Al10WTa in P312, no. 149 was studied in HSE06 hybrid DFT (remark: without LO-TO splitting), where its maximum zone-center phonon frequency (no LO-TO splitting) equals 401 cm⁻¹. Within PET-MAD-S 1.6 (machine-learned potential), Cu3Nb2Ti2 in P3m1, no. 156 (remark: without LO-TO splitting) is found to have a maximum zone-center phonon frequency (no LO-TO splitting) of 335 cm⁻¹. Within DFT (PBEsol), Ga2TiTa5C2 in Amm2, no. 38 (remark: without LO-TO splitting) is found to have a maximum zone-center phonon frequency (no LO-TO splitting) of 685 cm⁻¹. CoRuO3 in R-3, no. 148 was studied in SevenNet-0 (machine-learned potential) (remark: without LO-TO splitting), where its maximum zone-center phonon frequency (no LO-TO splitting) equals 549 cm⁻¹. Bi4P3Se in Pm, no. 6 was studied in r2SCAN meta-GGA (remark: without LO-TO splitting), where its maximum zone-center phonon frequency (no LO-TO splitting) equals 265 cm⁻¹. Within PET-OMat-S (machine-learned potential), NiPdCo2Fe4 in Amm2, no. 38 (remark: without LO-TO splitting) is found to have a maximum zone-center phonon frequency (no LO-TO splitting) of 292 cm⁻¹. YTeF in P63/mmc, no. 194 was studied in SevenNet-0 (machine-learned potential) (remark: without LO-TO splitting), where its maximum zone-center phonon frequency (no LO-TO splitting) equals 415 cm⁻¹. As2Sb2Se3Te3 in P2/m was studied in rVV10 (remark: without LO-TO splitting), where its maximum zone-center phonon frequency (no LO-TO splitting) equals 191 cm⁻¹.